Simulation summary

Within r2SCAN, Ti3GeO8 in C222 is found to have a lattice thermal conductivity in its best direction at 300 K by the Boltzmann equation in r2SCAN of 12.90 W/(m K).
ScBC in P6_3/mmc, #194 was studied in anisotropic Eliashberg theory in r2SCAN, where its superconducting temperature by anisotropic Eliashberg theory in r2SCAN equals 0.0 K.
Within r2SCAN, half-Heusler BiPdNd is found to have a lattice thermal conductivity along a at 300 K by the Boltzmann equation in r2SCAN of 4.74 W/(m K), a lattice thermal conductivity along b at 300 K by the Boltzmann equation in r2SCAN of 4.74 W/(m K), a lattice thermal conductivity along c at 300 K by the Boltzmann equation in r2SCAN of 4.74 W/(m K), a free path beyond which half of the heat is carried at 300 K by the Boltzmann equation in r2SCAN of 28.0 nm, a mean lattice thermal conductivity with one isotope of each element at 300 K by the Boltzmann equation in r2SCAN of 4.80 W/(m K) and a share of the heat-carrying phonons' scattering that is by four-phonon collisions at 300 K by the Boltzmann equation in r2SCAN of 10.0 %.
A (11-1)-oriented surface of TaMgLaCaO6 in P2_1, #4 was studied in r2SCAN, where its surface energy equals 1.40 J/m2.
CdP4 in P4_12_12, #92 was studied in r2SCAN+rVV10, where its density equals 3.85 g/cm³ and its cohesive energy equals 3.23 eV/atom. Experiment gives CdP4 (monoclinic, P21/c) a density of 3.9 g/cm³.
A (101)-oriented surface of V2B in I4/mcm, #140 was studied in r2SCAN, where its work function equals 3.59 eV.
PrLa6Te8 in Fm-3m, #225 was studied in r2SCAN, with independent particles, where its film's extinction coefficient k at 365 nm equals 0.70 and its film's refractive index n at 365 nm equals 2.75.
wurtzite-stannite Cu2CdGeS4 in Pmn21 was studied in HSE06, on the structure from r2SCANh, of the electrons alone, at long wavelengths, where its refractive index in HSE06 equals 2.545 and its birefringence in HSE06 equals 0.081.
Within perturbation theory (r2SCAN), defect chalcopyrite In2ZnTe4 (temperature: 600, bands: hse06, carriers: holes, doping: 19) is found to have an electronic permittivity, as AMSET was given it of 8.5.
Nb25Sr4O40 in P2/m, #10 was studied in r2SCAN, where its mean ε2 of the transitions between bands from 800 to 2500 nm equals 7.2, its mean absorption of a small sphere in water from 700 to 1350 nm equals 5.8 μm² per μm³ and its mean absorption of a small sphere in water from 400 to 700 nm equals 17.4 μm² per μm³.
Within Boltzmann equation in r2SCAN+U, crednerite (MnCuO2) is found to have a share of the lattice thermal conductivity that is tunnelling between modes in r2SCAN+U at 300 K of 0.56 % and a mean width of the phonons, as a share of their frequency, in r2SCAN+U at 300 K of 1.9 %.
Within DD-r2SCANH with spin-orbit coupling, ScCuBa2O4 in P4/mmm, #123 is found to have an excess of the least direct gap over the band gap by DD-r2SCANH of 0.12 eV.
Within r2SCAN, Hf2Te3 in R-3, #148 is found to have a shear modulus of 38 GPa and a Young's modulus of 94 GPa.
Within the Boltzmann equation for a metal (on r2SCAN's electron-phonon coupling, with PBEsol's spin-orbit correction), PtLaGe in I4_1md, #109 is found to have a mean free path of electrons at 300 K in r2SCAN, with any correction for spin-orbit coupling of 2.2 nm, a phonon-limited resistivity at 300 K of 116.64 μΩ cm, a resistivity at 300 K of a square wire 8 nm wide in r2SCAN, with any correction for spin-orbit coupling of 124.1 μΩ cm, a Drude lifetime of the electrons at 300 K in r2SCAN, with any correction for spin-orbit coupling of 4.7 fs, a ratio of the highest to the lowest resistivity by direction in r2SCAN, with any correction for spin-orbit coupling of 1.08 and a phonon-limited resistivity at 300 K along the best direction in r2SCAN, with any correction for spin-orbit coupling of 111.02 μΩ cm.
Within r2SCAN, Ni4Nb in Imma, #74 is found to have a net magnetic moment of 0.00 μB/atom.
V2Zn2CuO8 in P-1, #2 was studied in r2SCAN+U, where its largest atomic moment equals 0.68 μB, its magnetisation equals 0.00 T and its lead of parallel spins over the best other order equals -7 meV per magnetic atom.
Within r2SCAN+U, Mn3CrP4O16 in P1, #1 is found to have a density of 3.68 g/cm³ and an energy above competing phases of 23 meV/atom.
Within r2SCAN+rVV10, HgCs3I5 in Pbca, #61 is found to have a shear modulus of 5 GPa and a Young's modulus of 13 GPa.
Within r2SCAN+rVV10, a (102)-oriented surface of SnGa4As2Se in I-42m, #121 is found to have a surface energy of 0.74 J/m2.
Ga2Ca2GeO7 in P2_1, #4 was studied in r2SCAN, where its electronic permittivity by r2SCAN equals 3.15.
CoSc2GeSi in C2/m, #12 was studied in PBEsol, where its shear modulus equals 80 GPa and its Young's modulus equals 197 GPa.
Within r2SCAN, Cu10YSr in Pmmm, #47 is found to have a density of 7.45 g/cm³, an energy above competing phases of 2 meV/atom, a cohesive energy of 3.86 eV/atom and a states at Fermi level of 0.46 per eV per atom.
V5S8 in C2/m was studied in r2SCAN+rVV10, where its formation energy equals -1.22 eV/atom.
CuGd3O6 in P-1, #2 was studied in r2SCAN+U with independent particles and r2SCAN+U's gap, at long wavelengths, where its long-wave birefringence by independent particles equals 0.600 and its long-wave refractive index by independent particles equals 2.49.
Within PBEsol, with HSE06's band energies, defect chalcopyrite Al2ZnTe4 (carriers: holes) is found to have a hole mobility from full matrix elements, along the best axis of 85 cm²/(V s), a hole mobility in the basal plane, where the crystal is tetragonal, trigonal or hexagonal of 85 cm²/(V s), a hole mobility along c, where the crystal is tetragonal, trigonal or hexagonal of 83 cm²/(V s), a weighted hole mobility, the mobility times the density-of-states mass to the power 3/2 of 59 cm²/(V s), a momentum relaxation time of holes of 33 fs and a size of the Seebeck coefficient with 10¹⁸ holes per cm³, by that model of 450 μV/K.
K3AsSe3 in P2_13, #198 was studied in HSE06, where its computed least direct gap equals 3.00 eV.
alpha-NaFeO2-type SrHfN2 in R-3m (temperature: 300, mass of: Sr, mass: 7.0) was studied in Boltzmann equation in the hybrid HSE06, with Sr's mass set to 7, where its mean lattice thermal conductivity at 300 K by the Boltzmann equation in HSE06, with one element's mass changed equals 7.96 W/(m K), its lattice thermal conductivity in its best direction at 300 K by the Boltzmann equation in HSE06, with one element's mass changed equals 8.55 W/(m K), its lattice thermal conductivity in its worst direction at 300 K by the Boltzmann equation in HSE06, with one element's mass changed equals 6.77 W/(m K), its ratio of the best direction's lattice thermal conductivity to the worst's at 300 K by the Boltzmann equation in HSE06, with one element's mass changed equals 1.26, its mean lattice thermal conductivity with one isotope of each element at 300 K by the Boltzmann equation in HSE06, with one element's mass changed equals 7.99 W/(m K) and its mean width of the phonons, as a share of their frequency, at 300 K by the Boltzmann equation in HSE06, with one element's mass changed equals 3.41 %.
Within evGW0 from r2SCAN, chalcopyrite GaLiTe2 is found to have a least direct gap by evGW0 of 3.10 eV. In the lab, GaLiTe2 (I-42d) shows a band gap of 2.31 eV (chalcopyrite).
Ru2HoSiC in Cmcm, #63 was studied in r2SCAN, where its shear modulus equals 84 GPa and its Young's modulus equals 220 GPa.
Within learned potential, on a structure that it relaxed and DFT didn't, a (100)-oriented surface of RhSc2Y in Pnma, #62 is found to have an adsorption energy of O by a learned potential, on a structure that it relaxed and DFT didn't of -3.69 eV.
Within r2SCAN, MgSc2O in P6_3/mmc, #194 (spin-orbit: if heavy) is found to have a phonon-limited resistivity at 300 K along the best direction of 19.57 μΩ cm, a ratio of the highest to the lowest resistivity by direction of 5.82, a phonon-limited resistivity at 77 K by Ziman's formula in r2SCAN, with any correction for spin-orbit coupling of 2.61 μΩ cm, a rise of the phonon-limited resistivity with temperature at 300 K in r2SCAN, with any correction for spin-orbit coupling of 0.399 % per K, a Drude lifetime of the electrons at 300 K in r2SCAN, with any correction for spin-orbit coupling of 14.3 fs and a plasma energy in r2SCAN, with any correction for spin-orbit coupling of 3.55 eV.
V2TiC3 in C2/m, #12 was studied in r2SCAN, where its bulk modulus equals 302 GPa.